compound	symmetry	case	theory	remark	result
amorphous gallium zinc oxide with an atomic Ga:Zn ratio of 1:5	-	Zn atom (with a share of the trapped electrons; neighbours O at 1.93, 1.97 and 2.16 Å; nearest metal Zn at 2.38 Å; 1.95 Å from the defect) at an O vacancy (charge 0; the missing O was bonded to 5 Zn; nearest metals Zn at 1.9 Å, Zn at 2.0 Å, Zn at 2.1 Å, Zn at 2.4 Å and Zn at 2.6 Å)	r2SCAN	a learned potential made the glass	gain of s electrons in the atom's sphere (relative to the same atom without the defect) 0.07
ZrC	Fm-3m	dissolved W, rich limits set by the pure elements or spontaneous vacancies, ignoring other compounds	PBEsol on r²SCAN geometries	the same calculation in r2SCAN missed its lab check; this route is in doubt	equilibrium activation energy of diffusion by Zr vacancies, from its most stable site (Zr-rich) 12.87 eV; equilibrium activation energy of diffusion by Zr vacancies, from its most stable site (C-rich) 11.90 eV
monoclinic HfO₂	P2₁/c	technetium-on-hafnium substitution, charge +2, spin 1/2, about C1 symmetry, nucleus: Tc with 7 O at 1.82 to 2.27 Å, part of the defect and with the most spin	PBEsol on HSE06 geometries	transition-metal guests' couplings missed their lab check; the orbital term is left out, and may be large	isotropic ⁹⁹Tc hyperfine coupling a -201 MHz; axial ⁹⁹Tc hyperfine coupling b (A∥ = a + 2b) 126 MHz
amorphous indium gallium zinc oxide with an atomic ratio of In:Ga:Zn = 1:3:6	-	O atom (bonded to 1 Ga and 2 Zn; to 1 Ga and 3 Zn without the defect; 3.00 Å from the defect) at interstitial H (charge -1; as a hydroxyl; nearest metals Zn at 2.2 Å, Zn at 2.4 Å, Ga at 2.4 Å, Zn at 2.7 Å and Zn at 2.8 Å)	HSE06 on r²SCAN geometries	such values missed their lab check; a learned potential made the glass; metals trap two of the electrons, and in HSE06 such forms are almost never as stable as charge +1; includes a lasting rearrangement of the glass	quadrupole coupling C_Q of ¹⁷O 4.60 MHz
reaction N2H4* → 2 NH2* on Ru(10-15) precovered with 2.2 tmm per nm²	-	1.35 nm² cell, tmm: trimethylenemethane	harmonic transition-state theory on rev-vdW-DF2	this method missed its lab check on clean surfaces' barriers; the layer has a lower arrangement that the search missed; counts from the reactant's rearranged layer; the search may have missed a lower arrangement of the layer	log10 of the backward rate constant in s⁻¹ (300 °C, per site at unit coverages) -13.3
amorphous LaAlO3	-	one H2O molecule	transition-state theory on rev-vdW-DF2 on r²SCAN+rVV10 geometries	not checked against measurements; a learned potential made the glass; may hold only below about 10^-5 Pa; for the intact gas, which may also react with the glass; may be too low, as a cell with no path isn't counted; uncertain by an order of magnitude or more; a real film may be far more permeable; in some cells the gas reacts beyond the saddle, or one of the path's saddles is unconfirmed, so the barrier may be too low, or a lower path may be missing	log10 of the permeability in mol/(m s Pa) (dilute gas, 25 °C, median from one cell) -44.9
thermal ALD of Co on Co(0001) from Co(CH2CHCH2)(CO)3, then chd	-	doses: 10 Pa for 2 s then 100 Pa for 10 s, with 5 s purges, chd: 1,3-cyclohexadiene	a mean-field microkinetic model on rev-vdW-DF2 (worse than guessing on published processes)	this model missed its lab check; may miss an oxide, with no Hubbard U; the model has no sink for the precursor's carbon, so any that stays limits growth; saturation is unsure, as dense layers rebuild the surface; no growth of Co, with solid C favoured; that may be false, as this functional puts deposition too far uphill	net Co growth per cycle (100 °C) 0.00 atoms/nm²; net Co growth per cycle (200 °C) 0.030 atoms/nm²; net Co growth per cycle (300 °C) 0.00 atoms/nm²; net Co growth per cycle (400 °C) 0.00 atoms/nm²
amorphous indium zinc oxide with an atomic In:Zn ratio of 1:3	-	O atom (neighbours Zn at 1.95 Å (which has 4 O), Zn at 2.05 Å (5 O), In at 2.14 Å (4 O), In at 2.27 Å (6 O); 1.93 Å from the defect) at an O vacancy (charge +2; the missing O was bonded to 1 In and 3 Zn; nearest metals Zn at 2.3 Å, In at 2.3 Å, Zn at 2.6 Å, Zn at 2.7 Å and Zn at 2.7 Å), 1 eV line broadening, absolute energy scale set by the measured peak of ZnO	r²SCAN with half a core hole	not checked against measurements; a learned potential made the glass	peak cross-section of the O K-edge absorption (1st of 3 peaks) 1.12 Mb; peak cross-section of the O K-edge absorption (2nd of 3 peaks) 0.65 Mb; peak cross-section of the O K-edge absorption (3rd of 3 peaks) 0.52 Mb
ferroelectric orthorhombic (Pca2_1) Hf₀.₅Zr₀.₅O₂(001) sandwiched between short-circuited Si-terminated CoSi₂(001) electrodes	-	8 cation planes thick, ordered alloy, fluorite-type CoSi2 strained to fit the film, abrupt single-domain model, polarization counted from cubic fluorite, with 1/2 H added for each outermost cation at its top interface, polarized toward the top interface, planes counted from the interface that the polarization points away from	r²SCAN+rVV10	not checked against measurements; the electrode is strained by up to 5.1%	out-of-plane polar cation-anion offset in cation plane 2 0.27 Å; out-of-plane polar cation-anion offset in cation plane 3 0.27 Å; out-of-plane polar cation-anion offset in cation plane 4 0.27 Å; out-of-plane polar cation-anion offset in cation plane 5 0.27 Å; out-of-plane polar cation-anion offset in cation plane 6 0.27 Å; out-of-plane polar cation-anion offset in cation plane 7 0.26 Å
Hf₀.₅Zr₀.₅O₂ in the polar orthorhombic Pca2_1 structure with S substituted on 1.56% of the anion sites	-	fully relaxed, one Hf₁₆Zr₁₆O₆₃S SQS, uniform switching through the tetragonal P4_2/nmc structure	r2SCAN	not checked against measurements	switching barrier 68.4 meV per formula unit; energy of the reversed state relative to the start, with the dopants left in place 1.8 meV per formula unit; spontaneous polarization (half the charge switched along c) 53.9 μC/cm²
amorphous SiO₂ slab bearing 4.1 OH per square nanometer of surface	-	band of the bend of OH bonded to Si (the highest in wavenumber of 3 such; one mode per cell) at the reacting site before the step O-H* + O-Hf(OH)3* → (O)2Hf(OH)2* + H2O (earlier: HfCl4 binds at O-H and loses Cl as HCl, then H2O replaces the grafted group's Cl with OH, releasing HCl (three times)), supercell cross-section 1.5 nm²	PBEsol	such values missed their lab check in r2SCAN+rVV10; one small patch, and a learned potential made the glass	harmonic wavenumber 1139 cm-1
amorphous HfO₂ on an amorphous InGaZn₄O₇ substrate	-	Zn atom (bonded to 2 O at 1.95 to 1.97 Å and 1 Ga at 2.40 Å; 1.6 Å from the defect's centre; 0.6 Å into the amorphous InGaZn4O7 from the interface) at an O vacancy (charge 0; 2.0 Å into the amorphous InGaZn4O7 from the interface) in a stack	PBEsol ΔSCF on HSE06 geometries	atoms' shifts narrowly missed their lab check; one small model of the interface; includes a wider rearrangement of the stack; atoms move off their sites	core-level Zn 2p binding-energy shift (relative to the same atom without the defect) 0.26 eV; initial-state part of the Zn 2p shift (relative to the same atom without the defect) 0.87 eV; final-state (screening) part of the Zn 2p shift (relative to the same atom without the defect) -0.61 eV
Si vacancy close to the interface of a Si₀.₅Ge₀.₅ epilayer pseudomorphically strained to Si(001)	-	d = 4.8 Å into Si from interface 1, 4 bonded Si neighbours	HSE06	one site in one model; one charge is only metastable; a nearby site is lower; a lower state of another sort isn't counted; this method missed its lab check	transition level above valence band of Si0.5Ge0.5 (+2/+1) -0.39 eV; transition level below conduction band of Si0.5Ge0.5 (+2/+1) 1.12 eV; transition level above valence band of Si (+2/+1) 0.13 eV; transition level below conduction band of Si (+2/+1) 1.00 eV
reaction IrCp(CO)2* → IrCp(CO)* + CO* on Ir(211) precovered with 7.7 O per nm²	-	cell cross-section 1.82 nm^2	harmonic transition-state theory on RPBE//rev-vdW-DF2	an adsorbed state may be short-lived; may be too fast, as any rise to the separated fragments isn't counted; the reactant is unbound in this method, so this means little	log10 of the forward rate constant in s⁻¹ (200 °C) 10.1; log10 of the forward rate constant in s⁻¹ (300 °C) 10.4; log10 of the forward rate constant in s⁻¹ (400 °C) 10.6
bixbyite In₂O₃	-	(V_In–Ti_In) defect complex, In sites with 6 O ligands, mean bond length 2.18 Å, and 6 O ligands, mean bond length 2.19 Å, net spin moment 1 μB when the charge is -1 and 0 μB when it is -2, metastable geometry at charge -1	HISS	one charge is never the lowest (negative U); the host also self-traps holes; such values missed their lab check	emission width at 0 K (hole capture at charge -2) 0.49 eV
outward diffusion of F at the Si-terminated NiSi2(111) surface	-	the most weakly bound atom of an adsorbed layer of 9.8 F atoms/nm² (5 per cell), with the others left on the surface, from its most stable site 2.58 to 5.16 Å deep to that up to 2.58 Å deep	rev-vdW-DF2	not checked against measurements; a whole plane shifted sideways, so it may depend on the slab's size; not the effective barrier, as the route passes a lower minimum that would trap the atom	energy of the saddle point relative to the starting site (without zero-point energy) 0.63 eV
amorphous indium gallium zinc oxide with an atomic ratio of In:Ga:Zn = 10:1:1	-	O atom (bonded to 3 In and 1 Ga; 3.11 Å from the defect) at interstitial H (charge -1; as a hydroxyl; nearest metals In at 2.5 Å, In at 2.7 Å, In at 2.8 Å, Ga at 2.8 Å and Ga at 2.9 Å)	r2SCAN	such values missed their lab check; a learned potential made the glass; it may ionize in a larger cell; metals trap two of the electrons, and in HSE06 such forms are almost never as stable as charge +1	quadrupole coupling C_Q of ¹⁷O -1.98 MHz; field-gradient asymmetry η 0.63
bilayer of GaSe-type GaInTe2 (Te-In-Ga-Te from the bottom) on GaSe-type GaInTe2 (Te-Ga-In-Te from the bottom) in AbbA CbbC stacking	-	bottom-up stacking notation, uppercase anions	rev-vdW-DF2	not checked against measurements	calculated band gap 0.77 eV
SiH₄ adsorbed on Ni/Si-terminated NiSi(111) precovered with 1.3 iPr-amd per nm²	-	1.54 nm² cell, iPr-amd: N,N'-diisopropylacetamidinate	rev-vdW-DF2	this method missed its lab check on clean surfaces; an adsorbed state may be short-lived	adsorption energy (negative if bound) -0.33 eV
shorted metal-ferroelectric-metal structure of Pca2_1 Hf₀.₅Zr₀.₅O₂(001) with W(110) as top and bottom electrodes	-	8 cation planes thick, ordered alloy, bcc W strained to the oxide's in-plane lattice, abrupt single-domain model, P relative to fluorite (cubic), top W electrode with its interface plane replaced by Nb, P toward the top interface	PBEsol on r²SCAN+rVV10 geometries	not checked against measurements	shift of the top interface's electron barrier from the unmodified interface's -0.73 eV
AlN(0001) with 0.75 F per top-layer Al atom	-	surface Al atom (bonded to 3 N, and to C and Zn of the adsorbate; 1.7 Å below the adsorbate-free surface's top heavy atom; one of 2 alike) beside intact adsorbed ZnEt2, θ = 1.00 nm⁻²	r²SCAN on r²SCAN+rVV10 geometries	the slab has an unscreened polarization field; at best metastable, as a reacted form is lower; a bond of the surface opens	Bader charge of Al (ground state) 2.38 e; Bader charge of Al (with the core hole, counting its charge) 2.50 e; range of the initial-state Al 2p3/2 shifts over the like atoms (highest less lowest) 0.17 eV
amorphous indium gallium zinc oxide with an atomic ratio of In:Ga:Zn = 1:4:1	-	In atom (bonded to 5 O; 3.37 Å from the defect) at interstitial H (charge -1; as H on metal; nearest metals Ga at 1.6 Å, Zn at 2.7 Å, Ga at 3.1 Å, Ga at 3.2 Å and Zn at 3.3 Å)	HSE06 on r²SCAN geometries	such values missed their lab check, which had only other elements; a learned potential made the glass; usually not the lowest form at this charge	quadrupole coupling C_Q of ¹¹⁵In 247 MHz
the reaction Pt(CH3)2(CO)2* → Pt(CH3)(CO)2* + CH3* on Si-terminated PtSi(011) (axes b < a < c) precovered with 17.7 Pt per nm²	-	1.58 nm² cell	RPBE//rev-vdW-DF2	the clean surface's value is doubtful	energy of the transition state less that on the clean surface, both relative to the gas -0.49 eV
gaseous Zr(OMe)3(OSiMe3)	-	name: trimethoxo(trimethylsiloxo)zirconium	ωB97X-D3(BJ)	-	zero-point energy 6.535 eV
3-atom In cluster on TiN(111) capped by 1 ML NH occupying the N sites of the following layer	-	no chemical reaction with the support	RPBE	the same calculation in r2SCAN+rVV10 missed its lab check; an idealized termination	energy of the heaped or upright form less the flat-lying form -0.18 eV
bare α-Al2O3(1-102)	-	ordered monolayer of the amine C6H7N (R-NH2 → RNH2*, R = phenyl), 2.74 molecules per nm², 2 per cell	rev-vdW-DF2	this kind of calculation missed its lab check	monolayer thickness (from the uncoated surface's top atom to the molecules', not counting H) 4.4 Å
VSi₂	P6₂22, no. 180	V_Si–Br complex, 5 V and 9 Si around the bromine atom	r2SCAN	not checked against measurements; the lowest interstitial has a host atom off its site, which may take a high barrier to reach; in the undisturbed crystal it would dissolve less, bind to vacancies much more strongly and perhaps move faster	binding energy of interstitial Br to the vacancy (positive if they attract, without zero-point energy) 6.72 eV; binding energy of interstitial Br to the vacancy (positive if they attract, with zero-point energy) 6.72 eV
gaseous Ti(C5Me5)H3	-	name: trihydrido(pentamethylcyclopentadienyl)titanium	binary-encounter-Bethe (BEB) theory on G0W0 levels//ωB97X-D3(BJ)	not checked against measurements	total electron-impact ionization cross section at 10 eV 0.519 Å²; total electron-impact ionization cross section at 12 eV 2.02 Å²; total electron-impact ionization cross section at 15 eV 5.32 Å²; total electron-impact ionization cross section at 20 eV 12.5 Å²; total electron-impact ionization cross section at 30 eV 22.5 Å²; total electron-impact ionization cross section at 50 eV 30.3 Å²
hydroxylated monoclinic ZrO2(-111), with 4.5 bridging OH per nm²	-	surface Zr atom (bonded to 6 O, and to O of the adsorbate; 1.3 Å below the adsorbate-free surface's top heavy atom) beside reacted dicobalt hexacarbonyl tert-butylacetylene (rearranged), coverage 0.75 per nm²	HSE06 ΔSCF on r²SCAN+rVV10 geometries	its lab check passed, but had no case like this; other products may be lower; less sure for a transition metal in a compound	core-level Zr 3d5/2 binding-energy shift (relative to the substrate's own line) 0.11 eV
C	Fd3̄m, no. 227	(O_C–B_C) defect complex, charge -2, C1 symmetry, atom: the defect's B, with 1 O and 3 C as neighbours	RPBE at r²SCAN's lattice	-	single-atom (Einstein) wavenumber (stiffest axis, with all other atoms held) 1018 cm-1
cubic BAs	F4̄3m, no. 216	point defect Pᵢ, net charge +1 per defect, number density 1 x 10^20/cm^3, scattering by free charge carriers excluded	r²SCAN + T-matrix and Boltzmann transport	this method missed its lab check on dopants that give free carriers	lattice thermal conductivity at 300 K (free paths limited by boundaries to 20 nm) 16.3 W/(m K); lattice thermal conductivity at 300 K (free paths limited by boundaries to 100 nm) 36.0 W/(m K); lattice thermal conductivity at 300 K (free paths limited by boundaries to 1000 nm) 55.4 W/(m K)
reaction Ru(chd)* → Ru* + chd* on Al/Ru-terminated RuAl(110)	-	chd: 1,3-cyclohexadiene	optB88-vdW//rev-vdW-DF2	this method puts whole depositions too far uphill	reaction energy (each species adsorbed separately) 0.32 eV